Computed values

Crystal & Symmetry & System & Method & Result & lab value \\
\hline
orthorhombic BaI$_2$ & Pnma, No. 62 & - & HSE06 & theoretical smallest direct band-gap energy E$_g$,dir 4.19 eV & - \\
CsSiH$_3$ & R3m, No. 160 & - & r2SCAN & heat of formation -0.19 eV/atom & - \\
TlIrLi$_2$H$_6$ & P$\bar{3}$1m, No. 162 & - & r²SCAN+rVV10 & theoretical smallest direct band-gap energy E$_g$,dir 1.42 eV & - \\
ScAgS$_2$ & P$\bar{3}$m1, No. 164 & - & r²SCAN+rVV10 & average volume per atom 19.0 Å3/atom & - \\
AlAg$_2$BSe$_4$ & I$\bar{4}$, No. 82 & - & r2SCAN & high-frequency dielectric constant 7.06 & - \\
OsRuB$_2$ & Imm2, No. 44 & - & r2SCAN & average volume per atom 10.2 Å3/atom & - \\
W$_2$Tl$_2$O$_7$ & Amm2, No. 38 & - & HSE06 & theoretical VBM–CBM gap 1.26 eV & - \\
TlAuCl4 & C2/c & - & r²SCAN+rVV10 & heat of formation -0.75 eV/atom & - \\
NbTe$_4$I & P$\bar{1}$, No. 2 & - & r²SCAN+D4 & average electron effective mass 0.80 m₀ & - \\
OsTcB$_2$ & P$\bar{6}$m2, No. 187 & - & time-dependent LDA & main EELS peak energy (TDDFT) 28.2 eV & - \\
BiSeI & Cmc2$_1$, No. 36 & - & r²SCAN+rVV10 & heat of formation -0.46 eV/atom & BiSeI (Pnma): formation enthalpy -27.2 kcal/mol (vapour pressure measurement) \\
GeRuTe & P21/c & - & HSE06 & theoretical VBM–CBM gap 0.77 eV & - \\
YSbBr$_6$ & P312, No. 149 & - & r²SCAN+rVV10 & net spin moment 0.00 μB per atom & - \\
tetragonal LaOCl & P4/nmm & - & r²SCAN, of the electrons alone, at long wavelengths & optical index n 2.010; birefringence magnitude 0.059 & - \\
SnLi$_2$GeS$_4$ & Ama2, No. 40 & - & r²SCAN+rVV10 & heat of formation -0.88 eV/atom & - \\
BiSbSe3 & Pmn21 & - & r²SCAN+D4 & heat of formation -0.31 eV/atom & - \\
NiFeLi$_2$H$_6$ & Fm$\bar{3}$m, No. 225 & nonmagnetic calculation & r2SCAN & calculated density 3.38 g/cm3; atomization energy per atom 2.76 eV/atom; density of states at the Fermi level 0.414 per eV per atom & - \\
K$_4$Li$_3$Be$_3$BF$_{16}$ & P$\bar{4}$3n, No. 218 & - & r²SCAN, of the electrons alone, at long wavelengths & birefringence magnitude 0.000; optical index n 1.314 & - \\
Ti$_6$Li$_2$O$_{13}$ & C2/m, No. 12 & - & r²SCAN+rVV10 & calculated density 3.27 g/cm3; ΔE vs. competing phases 45 meV/atom; atomization energy per atom 6.52 eV/atom & - \\
Na2AuAs & Cmcm & - & r²SCAN+rVV10 with independent particles and r²SCAN+rVV10's gap & ion-clamped dielectric constant within the independent-particle approximation (IPA) 14.55; polarization anisotropy of the absorption onset 0.59 eV & - \\
CuNa$_2$As & Cmcm, No. 63 & - & r²SCAN with independent particles and HSE06's gap & theoretical maximum solar cell efficiency for a film 100 nm thick 21.6 % & - \\
GaTlBa & P6$_3$mc, No. 186 & - & r2SCAN & average volume per atom 31.1 Å3/atom & - \\
InMg$_2$AgS$_4$ & Cm, No. 8 & - & r2SCAN & average volume per atom 23.6 Å3/atom & - \\
Li2ZnGa & F-43m & - & linear response in PBEsol & electron-phonon coupling constant λ 0.35 & - \\